Calculations on the neutral Ga vacancy in CuAu-type GaInAs2 (vs. pure elements, 32 atoms/cell) with PBE+D3 (remark: doubtful: it includes the strain energy of another functional's geometry) yield a formation energy of 3.00 eV. With MACE-MPA-0+D3(BJ) (machine-learned potential), we obtain for a neutral N vacancy (next to 3 Si) in Ge3Si3N8 (R3) (28-atom cell, from the pure elements) a formation energy of 4.62 eV. Calculations on the neutral Ga vacancy in GaAlO3 (gallium aluminum oxide) (No. 155) (vs. pure elements, 40 atoms/cell) with PET-OMat-S (machine-learned potential) yield a formation energy of 8.30 eV. With PET-OMAD-S (machine-learned potential), we obtain for the neutral N vacancy (site 2 of 3) in ZrTi5N6 (zirconium titanium nitride) (No. 164) (vs. pure elements, 48 atoms/cell) a formation energy of 2.77 eV. With optB88-vdW, we obtain for the neutral Au vacancy in delta-SnAu (32-atom simulation cell, Au-rich chemical potentials) (remark: doubtful: it includes the strain energy of another functional's geometry) a formation energy of 0.29 eV. Calculations on the neutral K vacancy in cubic Sn2K2O3 (vs. pure elements, 28 atoms/cell) with DFT (PBEsol) yield a formation energy of 2.62 eV. Calculations on the neutral O vacancy (site 1 of 3) in GeSi2O6 (No. 5) (vs. pure elements, 36 atoms/cell) with DFT (PBEsol) (remark: doubtful) yield a formation energy of 4.16 eV. With r2SCAN meta-GGA, we obtain for the neutral Te vacancy (next to 1 Cd and 3 Zn) in CdZnTe2 (cadmium zinc telluride) (No. 160) (vs. pure elements, 28 atoms/cell) a formation energy of 2.95 eV. With SevenNet-l3i5 (machine-learned potential), we obtain for the neutral In vacancy (6-fold site) in BaSrIn2O5 (barium strontium indium oxide) (No. 9) (vs. pure elements, 36 atoms/cell) a formation energy of 6.73 eV. Calculations on the neutral Hf vacancy in HfZrTiN3 (hafnium zirconium titanium nitride) (No. 156) (vs. pure elements, 24 atoms/cell) with PET-OMat-S (machine-learned potential) yield a formation energy of 2.84 eV. Calculations on the neutral Te vacancy (next to 4 Cd) in Cd4MnTe5 (cadmium manganese telluride) (No. 82) (vs. pure elements, 30 atoms/cell) with MACE-MPA-0 (machine-learned potential) yield a formation energy of 2.59 eV. Calculations on a neutral W vacancy (site 2 of 2) in NbW2MoS8 (Pmm2) (24-atom cell, from the pure elements) with r2SCAN+D3(BJ) yield a formation energy of 6.88 eV.